PBE run on Ta2Co in I4/mcm, -2% (001) biaxial strain finished: strain component in the direction normal to (001) = 1.588 %
HSE06 run on MgSc2C2 in P-6m2, -1% biaxial strain in the (0001) plane finished: calculated band gap = 0.61 eV
PBEsol run on Fe2Pt3Pd3 in P4mm, +0.8% (001) biaxial strain finished: lattice constant a = 3.871 angstrom, cell length c = 7.603 angstrom, ρ_calc = 14.81 g/cm3, average nearest-neighbor distance = 2.706 angstrom, shortest Pd nearest-neighbour distance = 2.701 angstrom, longest Pd–neighbour distance in the first coordination sphere = 2.737 angstrom
PBEsol run on Ba2In2O5 in I4/mmm finished: E_f = -1.95 eV/atom
PBE0+D3(BJ)-ATM run on titanium orthosilicate in P63mc finished: calculated band gap = 6.63 eV
RPBE run on Co2Cu in P4/mmm finished: density of states within about 0.2 eV of the Fermi energy = 1.487 states/eV per atom, mean magnitude of the group velocity on the Fermi surface = 2.335 10⁵ m/s, spin polarisation in the vicinity of the Fermi level = -79.09 %, largest local magnetic moment (spin contribution) = 1.830 μ_B
PBEsol run on Pb2GaBiO6 in P4/mmm finished: E_f = -1.18 eV/atom
PET-OMat-S (machine-learned potential) run on Sc2AlN3 in C2/c finished: E_f = -1.64 eV/atom
PBE run on GeSb2S4 in I-4m2 finished: minimum optical phonon frequency ω_min at the Γ point (imaginary modes negative) = -178.9 cm⁻¹
LDA (VWN) run on PtReS4 in P2/m, at 4 GPa finished: density of states within about 0.2 eV of the Fermi energy = 0.526 states/eV per atom
SevenNet-0+D3(BJ) (machine-learned potential) run on elpasolite-type Cs2AgInF6 finished: V/N = 19.1 Å³ per atom
PBE+D3(BJ) run on As3SbSe3Te3 in Pm finished: mean As-site bond distance (CN = 6) = 2.856 angstrom